DFT results

We ran DFT (LDA) on MgPdF6 [Pn-3] and found that its K_0 is 52 GPa.
We ran r²SCAN, for the best-conducting or the mean polarisation on K8TaMo7O24 [P4/mmm] and found that its lowest plasmon energy (best-conducting or mean polarization) is 2.03 eV.
We ran r²SCAN+U on BiMnGaO5 [P-1] (remark: the magnetic order is undecided) and found that its maximum local magnetic moment is 2.63 μ_B and its saturation magnetization is 0.37 T.
We ran hybrid DFT (HSE06) on Sr2MgTeO6 [R-3] and found that its calculated minimum vertical gap between the valence and conduction bands is 4.64 eV.
When Cu3Ta7O19 [P63] is calculated with r²SCAN+U, the average volume per atom is 11.7 Å³/atom.
When SrB5C [P4mm] is calculated with DFT (r2SCAN), the K_0 is 177 GPa.
When Al2SiO5 [I41/amd] (temperature: 600) is calculated with Boltzmann equation in r²SCAN, the average lattice thermal conductivity at 600 K (r2SCAN) is 8.9 W/m-K, the smallest eigenvalue of the κ_L tensor at 600 K (r2SCAN-BTE) is 4.70 W/m-K, the lattice thermal conductivity anisotropy ratio κ_max/κ_min at 600 K (BTE, r2SCAN) is 2.36, the r2SCAN Boltzmann-equation mean phonon linewidth relative to frequency at 600 K is 3.66 % and the fractional contribution of intermode tunnelling to κ_ph at T = 600 K from the phonon Boltzmann equation in r2SCAN is 16.61 %.
We ran DFT (r2SCAN) on Mn4Fe3Co8Al [Pm-3m] and found that its formation energy from the elements is -0.23 eV/atom.
When Ba3SiTe4Br2 [Cmc21] (temperature: 300) is calculated with DFT (r2SCAN), the phonon thermal conductivity along the c axis at 300 K from r2SCAN Boltzmann transport calculations is 0.93 W/m-K.
When BiScO4 [Cmmm] (temperature: 300) is calculated with DFT (r2SCAN), the phonon thermal conductivity along the c axis at 300 K from r2SCAN Boltzmann transport calculations is 33.38 W/m-K.
When Si3O2F6 [C2/c] is calculated with hybrid DFT (HSE06), the average volume per atom is 17.2 Å³/atom.
When AlV7O16 [C2/c] is calculated with r²SCAN+U, the average volume per atom is 9.8 Å³/atom.
We ran DFT-PBEsol on In3SeS3 [R3m] and found that its formation energy from the elements is -0.53 eV/atom.
We ran hybrid DFT (HSE06) on Sm3NbO7 [P21/c] (remark: 4f levels left out) and found that its calculated band gap is 4.58 eV.
We ran r²SCAN+rVV10 on the (100) facet of tetragonal rutile SnO2 and found that its E_surf is 1.70 J m⁻².
We ran DFT (r2SCAN) on LiY2Mg2AlB12 [Pmm2] and found that its average volume per atom is 9.9 Å³/atom.